Computed values

With r2SCAN meta-GGA, we obtain for interstitial F at the coincidence interface of Si-terminated NiSi2(111) with Ta-terminated WC-type TaN(0001) (one solute atom per 0.88 nm², matched at 7:12 surface cells, rotated by 10.9°, TaN strained by -1% and -1%) (remark: this method missed its lab check; an idealized interface, with no sites tried inside the TaN; the host has moments that may be an artifact; the conductor would break within itself first) a Rice-Wang change in the work of separation per solute atom (negative if embrittling) (solute on the NiSi2 fracture surface) of -2.24 eV and a change in the work of separation per area (solute on the NiSi2 fracture surface) of -0.41 J/m².

Calculations on an N atom (bonded to 3 Ga at 1.83 to 1.85 Å; 2.2 Å from the defect's centre; 1.3 Å into the GaN from the interface at the Ga face (0001) of GaN) at a Ga vacancy (charge -3; 3.4 Å into the GaN from the interface at the Ga face (0001) of GaN) in a stack of Al2O3/GaN(0001) stack with HSE06 ΔSCF (remark: atoms' shifts narrowly missed their lab check; one small model of the interface; the glass has partly ordered; includes a wider rearrangement of the stack) yield a core-level N 1s binding-energy shift (relative to the mean line inside the GaN without the defect) of -2.30 eV.

With PBEsol on HSE06 geometries, we obtain for a pair made of fluorine on the oxygen site and nitrogen on the oxygen site in theta-Al2O3 (charge -1, spin 1/2, on the O site with 3 Al at a mean 1.83 Å and the O site with 4 Al at a mean 1.93 Å, about C1 symmetry, nucleus: O with 4 Al at 1.80 to 1.98 Å, 1.8 Å from the atom with the most spin) (remark: this charge is never the stable one) an isotropic ¹⁷O hyperfine coupling a of -72.5 MHz, an axial ¹⁷O hyperfine coupling b (A∥ = a + 2b) of -3.77 MHz, a quadrupole coupling eQVzz/h of ¹⁷O of -0.56 MHz and a net spin on the atom (in its Voronoi cell) of 0.038 electrons.

Calculations on C at the Σ5 (310)[001] symmetric tilt grain boundary in bcc W (interstitial, 3.15 solute atoms per nm²) with PBEsol + Landauer transport (remark: the same calculation in r2SCAN missed its lab check on pure metals' clean boundaries; the solute changed the boundary's structure; may not be converged) yield a specific resistance added to the clean boundary's of 0.42 fΩ m², a specific resistance of 1.45 fΩ m², a mean electron reflection probability of 58.0 % and a Landauer conductance per area of 0.3998 ×10¹⁵ S/m².

Calculations on one adsorbed S atom on the bare (110) surface of RuAl with transition-state theory on r2SCAN+rVV10 with rev-vdW-DF2's prefactor (remark: this method missed its lab check on barriers; the program warned about an electronic state; the slab's magnetism may be an artefact) yield a rate per path of hopping in the easiest direction (25 °C) of 2.0 s⁻¹, a rate per path of hopping in the easiest direction (100 °C) of 590 s⁻¹, a rate per path of hopping in the easiest direction (250 °C) of 390000 s⁻¹ and a rate per path of hopping in the easiest direction (400 °C) of 1.4e+07 s⁻¹.

With r2SCAN ΔSCF on r2SCAN+rVV10 geometries, we obtain for a surface O atom (bonded to H and Si, and to Zr of the adsorbate; donating an H bond to O; 0.1 Å above the adsorbate-free surface's top heavy atom) beside intact adsorbed Zr(NMe2)4 on (0001) surface of 4H-SiC with every top-layer Si atom terminated by a single OH (at a coverage of 1.02/nm²) (remark: its lab check passed, but had no case like this; an idealized termination; at best metastable, as a reacted form is lower) a core-level O 1s binding energy (from the vacuum level of the adsorbate-free surface, calibrated to one measured line) of 536.86 eV.

Calculations on vacancy-mediated iridium diffusion in tantalum nitride (TaN) (space group #187) (substitutional on the N site, paired with V_N) with PBEsol on r2SCAN geometries (remark: the same calculation in r2SCAN missed its lab check) yield an activation energy of diffusion at a fixed vacancy concentration of 2.41 eV.

Calculations on a metal with a share of the trapped electrons at interstitial H (charge -1; with two electrons trapped on metals) in a-InGaZnO (In:Ga:Zn = 10:1:1) with r2SCAN ΔSCF (remark: not checked against measurements; a learned potential made the glass; without the cell's charged background, about 0.2 eV higher per unit of positive charge; most sites may ionize in a larger cell; some sites aren't minima in HSE06; most sites include a lasting rearrangement of the glass; most sites are probably less stable than at charge +1) yield a core-level In 3d binding-energy shift (relative to its element's mean in the defect-free film, mean over 43 sites where that is In) of -0.31 eV, a core-level In 3d binding-energy shift (relative to its element's mean in the defect-free film, lowest of 43 sites where that is In) of -0.90 eV, a core-level In 3d binding-energy shift (relative to its element's mean in the defect-free film, highest of 43 sites where that is In) of 0.00 eV, a core-level In 3d binding-energy shift (relative to its element's mean in the defect-free film, mean over the 9 sites where it's bonded to 3 O) of -0.38 eV, a core-level In 3d binding-energy shift (relative to its element's mean in the defect-free film, mean over the 27 sites where it's bonded to 4 O) of -0.27 eV and a core-level In 3d binding-energy shift (relative to its element's mean in the defect-free film, mean over the 7 sites where it's bonded to 5 O) of -0.38 eV.